DFT results

## orthorhombic BaPd(010) deposited on fcc Al(111)
r2SCAN+rVV10 results
work of separation: 1.40 J/m²
shortest distance across: 2.43 Å
contact potential: -1.96 eV

## I4/mmm RbAgO(110) on C2/c Ta2O5(100), fit 2
r2SCAN+rVV10 results
work of separation: 1.13 J/m²
shortest distance across: 2.17 Å
interface dipole: -4.61 eV